{"formula": "(10-11)[1-210] symmetric tilt grain boundary in hcp Ru", "case": "pulled perpendicular to the grain boundary at fixed cross-section and 0 K, 28-site bicrystal cell, 2.7 Å across at minimum, grains 14 Å thick, energy cutoff of 450 eV", "xc": "r2SCAN", "remark": "not checked against measurements; usually a few % past an instability", "theoretical tensile strength from the maximum of the normal stress–strain curve [GPa]": 40.4}